thermal ALD, film: Mo5Si3, starting surface: Mo5Si3(110), Si-terminated, pulse sequence: MoF6, SiH2I2, doses: 10 Pa for 2 s then 100 Pa for 10 s, with 5 s purges / a mean-field microkinetic model on RPBE//rev-vdW-DF2 (worse than guessing on published processes) (remark: this model missed its lab check; some by-products' volatility is assumed; saturation is unsure, as dense layers rebuild the surface; self-limited growth, off the film's composition; the amount may depend on the film's assumed reach) / net Mo growth per cycle at 300 °C 0.86 atoms/nm² / net Si growth per cycle at 300 °C 1.7 atoms/nm² / net Mo growth per cycle at 400 °C 1.3 atoms/nm² / net Si growth per cycle at 400 °C 2.5 atoms/nm²
thermal ALD of Mo on Mo(111) using MoO2(acac)2 followed by Al(CH3)3, doses: 10 Pa for 2 s then 100 Pa for 10 s, with 5 s purges, acac: acetylacetonate / a mean-field microkinetic model on rev-vdW-DF2 (worse than guessing on published processes) (remark: this model missed its lab check; the precursor already loosens a ligand as it lands; the model has no sink for the precursor's carbon, so any that stays limits growth; no growth of Mo, with solid C favoured; that may be false, as this functional puts deposition too far uphill) / net Mo growth per cycle at 100 °C 0.00 atoms/nm² / net Mo growth per cycle at 200 °C 0.00 atoms/nm² / net Mo growth per cycle at 300 °C 0.00 atoms/nm² / net Mo growth per cycle at 400 °C 0.00 atoms/nm²
thermal MoI4/(CH3)3CNH2 ALD of Mo2N on β-Mo2N(001) with Mo/N termination, doses: 10 Pa for 2 s then 100 Pa for 10 s, with 5 s purges / a mean-field microkinetic model on optB88-vdW//rev-vdW-DF2 (worse than guessing on published processes) (remark: this model missed its lab check; the model lacks some of a nitride's states, so a lack of growth may be false; growth from the precursor alone may be false; unlimited, CVD-like growth from an endless supply of gas, off the film's composition) / net Mo growth per cycle at 400 °C 6.8 atoms/nm² / net N growth per cycle at 400 °C 0.00 atoms/nm²